Simulation summary

With r²SCAN, we obtain for an In atom (bonded to 5 O; 2.89 Å from the defect) at interstitial H (charge -1; as a hydroxyl; nearest metals In at 2.8 Å, In at 2.9 Å, Ga at 2.9 Å, In at 3.0 Å and In at 3.1 Å) in a-InGaO (In:Ga = 2:1) (remark: such values missed their lab check, which had only other elements; a learned potential made the glass; metals trap two of the electrons, and in HSE06 such forms are almost never as stable as charge +1; includes a lasting rearrangement of the glass) a C_Q (e²qQ/h) of ¹¹⁵In of -206 MHz and an EFG tensor asymmetry of 0.70. With LAK on r2SCAN geometries, we obtain for an In atom (bonded to 6 O; 3.34 Å from the defect) at an O vacancy holding one H (charge -1; as H on metal; the missing O was bonded to 2 In and 1 Ga; nearest metals In at 1.9 Å, In at 2.1 Å, Ga at 2.4 Å, Ga at 3.3 Å and Ga at 3.4 Å) in a-InGaZnO (In:Ga:Zn = 3:2:1) (remark: such values missed their lab check, which had only other elements; a learned potential made the glass; it may ionize in a larger cell; metals trap two of the electrons, and in HSE06 such forms are almost never as stable as charge +1) a C_Q (e²qQ/h) of ¹¹⁵In of -199 MHz. Calculations on an In atom (bonded to 5 O at 2.06 to 2.25 Å) in a-InGaZnO (In:Ga:Zn = 10:1:1) (quenched structure 6, no defects) with LAK on r2SCAN geometries (remark: such values missed their lab check, which had only other elements; a learned potential made the glass) yield a C_Q (e²qQ/h) of ¹¹⁵In of -221 MHz. Calculations on an In atom (bonded to 6 O; 3.91 Å from the defect) at two interstitial H from a split H2 (charge 0; as one H on metal and a hydroxyl; the metals nearest to either H are Zn at 1.6 Å, Zn at 1.9 Å, Ga at 2.3 Å, Zn at 2.5 Å and In at 2.7 Å) in a-InGaZnO (In:Ga:Zn = 3:1:2) with HSE06 on r2SCAN geometries (remark: such values missed their lab check, which had only other elements; a learned potential made the glass; includes a lasting rearrangement of the glass) yield a C_Q (e²qQ/h) of ¹¹⁵In of 186 MHz. Calculations on an In atom (bonded to 6 O; 3.51 Å from the defect) at an O vacancy holding one H (charge +1; as H on metal; the missing O was bonded to 3 In and 1 Zn; nearest metals In at 2.1 Å, In at 2.2 Å, Zn at 2.2 Å, In at 2.4 Å and Ga at 2.9 Å) in amorphous In-Ga-Zn oxide (In:Ga:Zn = 3:1:1) with HSE06 on r2SCAN geometries (remark: such values missed their lab check, which had only other elements; a learned potential made the glass) yield a C_Q (e²qQ/h) of ¹¹⁵In of -201 MHz. Calculations on an In atom (bonded to 6 O; 3.96 Å from the defect) at an O vacancy with one H 3.5 Å away (charge -1; as H on metal; the missing O was bonded to 3 In and 1 Zn; the metals nearest to the vacant site are In at 1.9 Å, In at 2.2 Å, In at 2.2 Å, In at 2.4 Å and Zn at 2.9 Å) in a-InGaZnO (In:Ga:Zn = 4:2:3) with r²SCAN (remark: such values missed their lab check, which had only other elements; a learned potential made the glass; it may ionize in a larger cell; metals trap two of the electrons, and in HSE06 such forms are almost never as stable as charge +1) yield a C_Q (e²qQ/h) of ¹¹⁵In of 222 MHz and an EFG tensor asymmetry of 0.76. With HSE06 on r2SCAN geometries, we obtain for an In atom (bonded to 5 O; to 6 O without the defect; 4.00 Å from the defect) at interstitial H (charge -1; as a hydroxyl; nearest metals Zn at 2.2 Å, In at 2.4 Å, In at 2.5 Å, In at 2.7 Å and In at 3.1 Å) in a-InZnO (In:Zn = 5:1) (remark: such values missed their lab check, which had only other elements; a learned potential made the glass; the structure isn't a minimum in HSE06; it may ionize in a larger cell; metals trap two of the electrons, and in HSE06 such forms are almost never as stable as charge +1; includes a lasting rearrangement of the glass) a C_Q (e²qQ/h) of ¹¹⁵In of 130 MHz. Calculations on an In atom (bonded to 6 O at 2.06 to 2.42 Å) in a-InGaO (In:Ga = 1:1) (quenched structure 5, no defects) with LAK on r2SCAN geometries (remark: such values missed their lab check, which had only other elements; a learned potential made the glass) yield a C_Q (e²qQ/h) of ¹¹⁵In of -95 MHz.